Crystal & Space group & Method & Result \\
\hline
MgAgLaTe$_{3}$ & P2$_{1}$/m, no. 11 & r2SCAN+rVV10 & electrons per atom (filled shells, Ag 4d) 9.9; band centre from the valence band top (filled shells, Ag 4d) -4.47 eV; electrons per atom (filled shells, La 5d) 1.9; electrons per atom (filled shells, La 4f) 0.2; band centre from the valence band top (filled shells, La 4f) -1.44 eV; electrons per atom (filled shells, Te 5s) 1.8 \\
Sn$_{3}$Pd$_{2}$RhSc$_{2}$Y & Amm2, no. 38 & r²SCAN & electrons per atom (filled shells, Pd 4d) 9.3; band centre from the Fermi level (filled shells, Pd 4d) -3.56 eV; electrons per atom (filled shells, Sn 5s) 1.4; band centre from the Fermi level (filled shells, Sn 5s) -7.97 eV; electrons per atom (filled shells, Sn 5p) 3.0; band centre from the Fermi level (filled shells, Sn 5p) -3.01 eV \\
Sn$_{2}$Pt$_{3}$Sr & P6/mmm, no. 191 & r²SCAN & states at Fermi level with spin-orbit coupling 0.76 per eV per atom \\
UCI & C2/m & r2SCAN+rVV10 & mean Bader basin volume (U) 19.9 Å³; mean Bader basin volume (C) 12.2 Å³; mean Bader basin volume (I) 40.8 Å³ \\
ZnFeZr$_{2}$ & P4/mmm, no. 123 & r²SCAN & interband ε2 (3 eV) 18; interband ε2 (5 eV) 8.9 \\
CuFrCl$_{3}$ & C2/c, no. 15 & r2SCAN+rVV10 & nearest neighbours (Cu–Cl) 2.30 Å; nearest neighbours (Fr–Cl) 3.59 Å \\
Sn$_{4}$AuPt$_{3}$Ca$_{2}$ & P$\bar{4}$m2, no. 115 & r²SCAN & width of hyperbolic range 0.00 eV; mean interband ε2 from 800 to 2500 nm 35 \\
KCmSiS$_{4}$ & P2$_{1}$, no. 4 & r2SCAN+rVV10 & calculated band gap with spin-orbit coupling 2.78 eV \\
RuCoSrAs$_{2}$ & I$\bar{4}$m2, no. 119 & r²SCAN & unscreened plasma energy of free electrons 3.23 eV; least unscreened plasma energy over polarisations 2.27 eV; lowest plasmon 15.58 eV; sunlight absorbed by an opaque piece 51 %; daylight through a 10 nm film 31 %; width of hyperbolic range 0.00 eV \\
Sn$_{4}$Pd$_{2}$Mn & R$\bar{3}$m, no. 166 & r²SCAN & formation energy -0.3 eV per atom \\
ZrPb$_{3}$Na$_{2}$S$_{6}$ & C2/m, no. 12 & r²SCAN & electrons per atom (filled shells, Pb 6s) 1.9; band centre from the valence band top (filled shells, Pb 6s) -7.23 eV; electrons per atom (filled shells, Pb 6p) 1.5; electrons per atom (filled shells, Zr 4d) 2.5; electrons per atom (filled shells, S 3p) 4.8; band centre from the valence band top (filled shells, S 3p) -2.56 eV \\
Ru$_{2}$HfY & P4/mmm, no. 123 & r²SCAN & states at Fermi level with spin-orbit coupling 0.38 per eV per atom; cohesive energy with spin-orbit coupling 6.12 eV/atom \\
MoCrF$_{6}$ & R$\bar{3}$, no. 148 & HSE & calculated least direct gap 4.08 eV \\
CrBiS$_{2}$ & R$\bar{3}$m, no. 166 & r²SCAN & wavelength (dip in reflectance) 720 nm; reflectance (dip in reflectance) 35 % \\
CaAl$_{2}$O$_{7}$B$_{2}$ & R32, no. 155 & r²SCAN & nearest neighbours (B–O) 1.37 Å; nearest neighbours (Al–O) 1.68 Å; nearest neighbours (Ca–O) 2.39 Å \\
UAcRa$_{2}$O$_{6}$ & Fm$\bar{3}$m, no. 225 & r2SCAN+U & electron effective mass 0.45 electron masses \\